Q: What does PBEsol give for PtHgO2 (P2_1/c, no. 14) (under uniaxial strain of +2% in the [010] direction)?
A: The atomic volume is 14.9 Å^3/atom.

Q: What does r²SCAN+rVV10 give for Ge2SbGaSe5 (P3m1) (remark: doubtful: it includes the strain energy of another functional's geometry)?
A: The E_f is -0.29 eV per atom.

Task: estimate the SevenNet-0 (machine-learned potential) result for Ru3Co6Ag5 (P3m1, no. 156).
Answer: atomic volume 14.2 Å^3/atom

Q: What does LDA give for SnSi3Ge4 (R3m, no. 160) ((10-10) plane strained biaxially by -1.2%)?
A: The electronic density of states near the Fermi level (within about 0.2 eV) is 0.070 states/eV per atom, the strain energy is 3.300 meV/atom and the half-trace of the in-plane stress tensor (compression negative) is -1.904 GPa.